Compound & Symmetry & Method & Remark & E_f [eV atom⁻¹] \\
\hline
Ga2AlAsTeS2 & Cm & MACE-MPA-0 (machine-learned potential) & - & -0.53 \\
Ta2Ru3IrAl2 & P4mm, #99 & mBEEF & doubtful: it includes the strain energy of another functional's geometry & -0.76 \\
YSc2AlInN5 & C2/m & DFT (LDA) & doubtful: it includes the strain energy of another functional's geometry & -1.79 \\
La2Pd2SiAs & P-6m2 & DFT (r2SCAN) & - & -1.19 \\
Cs2CdPbO4 & P2/m, #10 & DFT (r2SCAN) & - & -1.27 \\
Mn3Fe3Co & R3m, #160 & optPBE-vdW & not the ground state; doubtful: it includes the strain energy of another functional's geometry & 0.09 \\
Fe6BSiGe & P-6, #174 & WC & - & -0.30 \\
Pb2CdSn2S5 & R-3m & DFT (r2SCAN) & - & -0.57 \\
Fr2Na3Br5 & C2/m, #12 & PET-MAD-S 1.6 (machine-learned potential) & - & -1.91 \\
MgHg2Te3 & Cc & r2SCAN+D3(BJ) & - & -0.45 \\
Cu2NiAlTe4 & I-42m, #121 & DFT (LDA) & doubtful: it includes the strain energy of another functional's geometry & -0.13 \\
Fe4NiPt5Cu2 & I4/mmm, #139 & GAM & doubtful: it includes the strain energy of another functional's geometry & -0.15 \\